layered hexagonal ZnO doped with 4.17 cat% Ca, held flat, stress-free, one quasi-random Zn46Ca2O48 cell by HSE06 on r²SCAN+rVV10 geometries (remark: this method missed its lab check) => calculated band-gap energy (counting any defect levels) 2.8 eV
yttrium–gallium co-doped tetragonal Hf0.5Zr0.5O2 (P42/nmc), on 6.25% and 6.25% of cation sites respectively, with 3.12% of O sites vacant as compensation, stress-free, one quasi-random Hf14Zr14Y2Ga2O62 cell by HSE06 (remark: not checked against measurements; the tetragonal cell is distorted, and is tetragonal only on average) => calculated band-gap energy (counting any defect levels) 5.7 eV
rock salt Al0.67Sc0.33N with Si on 18.8% of the cation sites and compensating vacancies on 6.25% of the cation sites, stress-free, one quasi-random Al20Sc16Si9N48 cell by r²SCAN (remark: the same calculation in HSE06 missed its lab check) => calculated band-gap energy (counting any defect levels) 1.9 eV
perovskite SrTiO3, (111) film clamped to the lattice of SrMoO3, space group Cc by DD-PBE0 on r²SCAN+rVV10 geometries (remark: not checked against measurements; functionals give different space groups) => calculated band-gap energy 3.6 eV
tetragonal (P42/nmc) Hf0.5Zr0.5O2 with Gd on 6.25% of the cation sites, Ga on 6.25% of the cation sites and compensating vacancies on 3.12% of the O sites, stress-free, one quasi-random Hf14Zr14Gd2Ga2O62 cell by HSE06 (remark: not checked against measurements; 4f levels left out) => calculated band-gap energy (counting any defect levels) 5.7 eV
zinc blende GaN co-doped with 12.5% Mg and 12.5% Hf on the cation sites, stress-free, one quasi-random Ga36Mg6Hf6N48 cell by HSE06 on r²SCAN+rVV10 geometries (remark: this method missed its lab check) => calculated band-gap energy (counting any defect levels) 3.0 eV
Pca2₁ ZrO2 with 6.25% Sc on cation sites, compensated by vacancies on 1.56% of O sites, (111) film at +1% biaxial strain, one quasi-random Zr30Sc2O63 cell, uniform polarization reversal through the tetragonal structure by HSE06 on r²SCAN+rVV10 geometries => calculated band-gap energy (at the transition state) 5.3 eV
tungsten tetrachloride [C2/m] by r²SCAN+rVV10//rev-vdW-DF2 (remark: has imaginary modes; on a k-mesh that can miss the band edges) => calculated band-gap energy 0.4 eV
Ge-substituted Al0.67Sc0.33N in the rocksalt structure (cation-site occupancy: 6.25% Ge, 2.08% compensating vacancies), stress-free, one quasi-random Al28Sc16Ge3N48 cell by r²SCAN+rVV10 (remark: the same calculation in HSE06 missed its lab check) => calculated band-gap energy (counting any defect levels) 1.8 eV
Th2S3-type titanium sesquioxide by optB88-vdW//rev-vdW-DF2 (remark: on a k-mesh that can miss the band edges) => calculated band-gap energy 0.2 eV [measured: Ti2O3 (corundum): band gap 0.1 eV (approximate, low-temperature semiconducting phase)]
180° domain boundary on (31-40) in wurtzite AlP, an IDB* with a kink every 3½ cells, whose step moves those kinks, at +3% biaxial strain across the polar axis by r²SCAN+rVV10 (remark: not checked against measurements; small changes of the gap are unreliable) => calculated band-gap energy (of a single domain, on the supercell's k-mesh) 2.0 eV, calculated band-gap energy (with the walls, on the supercell's k-mesh) 1.9 eV, valence-band offset relative to a single domain 0.07 eV, CBM relative to the single-domain CBM 0.00 eV
Y-doped wurtzite Al0.67Sc0.33N with Y on 8.33% of cation sites, (0001) film at -3% biaxial strain, one quasi-random Al28Sc16Y4N48 cell, uniform polarization reversal through the layered hexagonal structure by HSE06 on r²SCAN+rVV10 geometries => calculated band-gap energy (at the transition state) 2.1 eV
polar orthorhombic (Pca21) HfO2 with Ce on 6.25% of the cation sites, (111) film at -3% biaxial strain, one quasi-random Hf30Ce2O64 cell, uniform polarization reversal through the tetragonal structure by HSE06 on r²SCAN+rVV10 geometries => calculated band-gap energy (at the transition state) 4.2 eV
180° domain wall on the (010) plane of Pca2_1 HfO2, with the tetragonal pattern reversed and the polar layers shifted by half a cell, strained across the polar axis by 0% along a and +1.5% along b by r²SCAN+rVV10 (remark: not checked against measurements) => calculated band-gap energy (of a single domain, on the supercell's k-mesh) 5.0 eV, calculated band-gap energy (with the walls, on the supercell's k-mesh) 4.3 eV, valence-band offset relative to a single domain 0.45 eV, CBM relative to the single-domain CBM -0.21 eV
wurtzite AlN with Si on 12.5% of the cation sites and compensating vacancies on 4.17% of the cation sites, stress-free, one quasi-random Al40Si6N48 cell, lowest unconstrained path found for polarization reversal in 48 formula units by HSE06 on r²SCAN+rVV10 geometries => calculated band-gap energy (at the transition state) 4.1 eV
layer-ordered wurtzite GaN with Sc on 33.3% of cation sites, filling one basal plane after the next adjacent one, stress-free, Ga32Sc16N48 cell by HSE06 on r²SCAN+rVV10 geometries (remark: this method missed its lab check) => calculated band-gap energy (counting any defect levels) 3.6 eV